First-principles data

With rev-vdW-DF2, we obtain for the elementary step Ir(CH2CHCH2)(CH2CHCH)* + * → Ir(CH2CHCH2)* + CH2CHCH* on Ir(111) a TS Ir···C distance (bond cleavage) of 2.75 Å, an absolute value of the transition-state imaginary frequency, frozen slab of 161 cm-1, a q_ads(TS), net Bader charge of -0.08 e and a ΔZPE‡ (forward) of -0.03 eV.